Computed values

| formula | symmetry | system | theory | remark | result |
|---|---|---|---|---|---|
| tetragonal cobalt silicide (Co₄Si) | I4/m | -1% uniaxial strain parallel to [001] | DFT (PBEsol) | - | computed band gap 0.00 eV |
| FrRbAg2Te2 | P-3m1 | +1.12% shear strain between [11-20] and [1-100] | HISS | without LO-TO splitting | highest zone-center phonon frequency 132 cm⁻¹ |
| cubic lead aluminum tantalum oxide (Pb₂AlTaO₆) | Fm3̄m | at 3 GPa | DFT (r2SCAN) | without LO-TO splitting | highest zone-center phonon frequency 854 cm⁻¹ |
| rhombohedral barium chromium fluoride (BaCrF₆) | R3̄m | at 12 GPa | HSEsol | - | net magnetic moment 0.25 μB per atom |
| tetragonal intermetallic Hf₄VRu | P4/mmm | - | r²SCAN+SOC | not the ground state | net magnetic moment 0.60 μB per atom |
| FeIr2Mg3 | P4/mmm | - | DFT (PBEsol) | not the ground state | lowest optical phonon at the zone centre (negative if imaginary) 85.46 cm⁻¹ |
| orthorhombic intermetallic VNi₂ | Immm | at the lattice parameters of MoNi₂ | DFT (r2SCAN) | - | resistivity at 300 K 23.2 μΩ cm |
| hexagonal intermetallic Ti₂Pd₂InGa | P6̄m2 | - | DFT (PBEsol) | - | volume 15.9 Å³ per atom |
| cubic SiC₂N₄ | Pn3̄m | at 2 GPa | PET-OMAD-S (machine-learned potential) | - | volume 20.8 Å³ per atom |
| KLiCdS2 | P3m1 | - | PET-MAD-S 1.6 (machine-learned potential) | without LO-TO splitting | highest zone-center phonon frequency 325 cm⁻¹ |
| BaAsF | Cmcm | -1% biaxial strain in the (001) plane | PET-MAD-S 1.6 (machine-learned potential) | without LO-TO splitting | highest zone-center phonon frequency 251 cm⁻¹ |
| rutile VO₂ | - | [110] axis strained by +2%, remaining dimensions unchanged | DFT (r2SCAN) | - | mean distance to the nearest neighbour 1.913 Å; shortest distance from O to its first shell of neighbours 1.907 Å; longest distance from O to its first shell of neighbours 1.977 Å |
| monoclinic Cd₆S₃Se₂Te | C2/m | - | DFT (PBEsol) | - | formation energy -0.46 eV per atom |
| Ag2BaSrSb2 | P-4m2 | - | DFT (PBEsol) | - | mean electron effective mass 0.07 electron masses |
| tetragonal scandium magnesium silicide (Sc₂MgSi₂) | P4/mbm | at the lattice parameters of Sc₂AlSi₂ | DFT (r2SCAN) | - | resistivity at 300 K 25.1 μΩ cm |
| AuAl | Pnma | - | hybrid DFT (HSE06) | without LO-TO splitting | highest zone-center phonon frequency 348 cm⁻¹ |
| Pt4AlGa3Ge4 | P-43m | +1% uniaxial strain along [001] | hybrid DFT (HSE06) | - | computed band gap 0.00 eV |
| FrLiHgS2 | I-4m2 | +2.25% shear strain between [110] and [001] | DFT (r2SCAN) | - | lowest optical phonon at the zone centre (negative if imaginary) 38.71 cm⁻¹; mean electronic relative permittivity 5.160; long-wavelength refractive index (mean over directions) 2.272 |
| tetragonal yttrium copper germanide (YCu₂Ge₂) | I4/mmm | - | DFT (PBEsol) | - | resistivity times mean free path, ρλ (along c) 14.81 10⁻¹⁶ Ω m² |
| tetragonal barium zirconium titanium nitride (Ba₂ZrTiN₄) | P4mm | +2.4% biaxial strain parallel to (001) | DD-RSH-CAM | - | computed smallest direct gap 2.362 eV |
| AlTe | R-3m | - | DD-r²SCANH | - | computed smallest direct gap 2.601 eV |
| monoclinic ordered Bi₂S₂.₅Te₀.₅ | C2/m | - | TM | - | volume 29.4 Å³ per atom |
| monoclinic HfZrS₃Te | Cm | -1.5% biaxial strain parallel to (100) | r²SCAN+SOC | - | density of states within about 0.2 eV of the Fermi level 0.090 states/eV per atom |
| monoclinic intermetallic Zr₃Au₆Fe₂Co | C2/m | - | DFT (r2SCAN) | - | lowest optical phonon at the zone centre (negative if imaginary) 46.34 cm⁻¹ |